Simulation summary

ordered HgSn0.5Ge0.5As1.5P0.5 (space group P1) | BEEF-vdW | alloy formation enthalpy from the I-4 parent compounds Hg2SnGeAs4 and Hg2SnGeP4: 2.769 meV atom⁻¹